## Cd2SeTe (P4/nmm), (100) surface, 8.3 Å film
sX-LDA results
remark: doubtful: this k-mesh is coarse for a metal
valence band maximum below the vacuum level: 5.43 eV

## In3Al2N2P3 (Imm2), (010) surface, 5.8 Å film
r²SCAN results
valence band maximum below the vacuum level: 4.91 eV

## KLi<sub>2</sub>Sb (potassium lithium antimonide), (010)-oriented film, about 14 Å thick (on the ordered crystal's own axes)
HSE06 results
valence band maximum below the vacuum level: 3.31 eV

## Cs<sub>2</sub>PdS<sub>2</sub> (cesium palladium sulfide) (Immm), (010) face, 18.4 Å film
optB86b-vdW results
valence band maximum below the vacuum level: 3.77 eV

## ordered PbSe<sub>0.5</sub>Te<sub>0.5</sub>(100) surface (P4/nmm), 8.9 Å film
PBEsol results
valence band maximum below the vacuum level: 4.65 eV

## Na-Sr-Bi compound NaSrBi, (10-10)-oriented film, about 7 Å thick (on the ordered crystal's own axes), with Ca for the outermost Sr
LDA results
valence band maximum below the vacuum level: 3.68 eV

## K2PdF4 (C2/m), (110) surface, 15.0 Å film
HSE06 results
valence band maximum below the vacuum level: 5.95 eV

## Al<sub>3</sub>BNP<sub>3</sub>(010) surface (Cm), 3.5 Å film
HSE06 results
valence band maximum below the vacuum level: 6.29 eV

## LiInI<sub>4</sub>O<sub>12</sub> (P-1), freestanding sheet, 1 layer
HSE06+D3 results
valence band maximum below the vacuum level: 7.84 eV

## NaNpCO5 (Pmn21), (100) surface, 4.9 Å film
HISS results
valence band maximum below the vacuum level: 6.66 eV

## orthorhombic Cu<sub>2</sub>CdGeSe<sub>4</sub>(110) surface, 10.4 Å film
PBEsol+D3(BJ) results
valence band maximum below the vacuum level: 4.84 eV

## ordered GeSe<sub>0.375</sub>S<sub>0.125</sub>Te<sub>0.5</sub>, freestanding sheet
r²SCAN results
remark: doubtful
valence band maximum below the vacuum level: 4.18 eV